Q: What does PBEsol give for monoclinic (P21/c) ZrO2 with Si on 3.12% of the cation sites (stress-free, one quasi-random Zr31SiO64 cell) (remark: not checked against measurements)?
A: The pseudocubic short-axis length is 5.119 angstrom, the middle pseudocubic lattice parameter is 5.179 angstrom and the long-axis lattice parameter of the pseudocubic cell is 5.318 angstrom.

Q: What does PBEsol give for tetragonal (P42/nmc) ZrO2 with Y on 6.25% of the cation sites and compensating vacancies on 1.56% of the O sites (clamped to the polar phase's (111) plane at +2% biaxial strain, in its own lowest orientation, one quasi-random Zr30Y2O63 cell) (remark: not checked against measurements; the tetragonal cell is distorted, and is tetragonal only on average)?
A: The pseudocubic short-axis length is 5.114 angstrom, the middle pseudocubic lattice parameter is 5.132 angstrom and the long-axis lattice parameter of the pseudocubic cell is 5.222 angstrom.

Task: estimate the PBEsol result for antipolar orthorhombic (Pbca) Hf0.5Zr0.5O2 doped with 6.25 cat.% Si (in-plane lattice fixed to the polar phase's (111) plane at 0% biaxial strain, most stable orientation of this phase, one Hf15Zr15Si2O64 special quasirandom structure) (remark: not checked against measurements).
Answer: pseudocubic short-axis length 5.008 angstrom, middle pseudocubic lattice parameter 5.048 angstrom and long-axis lattice parameter of the pseudocubic cell 5.217 angstrom

Task: estimate the r²SCAN+rVV10 result for the P21/c monoclinic phase of HfO2 with Sc dopants on 6.25% of cation sites and Ta co-dopants on 6.25% (0 GPa, Hf28Sc2Ta2O64 quasirandom supercell, single configuration) (remark: not checked against measurements).
Answer: pseudocubic short-axis length 5.079 angstrom, middle pseudocubic lattice parameter 5.172 angstrom and long-axis lattice parameter of the pseudocubic cell 5.250 angstrom